{"compound": "cubic Cs3CeF6", "space_group": "No. 225", "method": "HSEsol", "magnetic moment per atom [μB per atom]": 0.10}
{"compound": "Bi2Sr2CaCu2O8", "space_group": "I4/mmm", "method": "PBE+D3(BJ)", "calculated band gap [eV]": 0.00}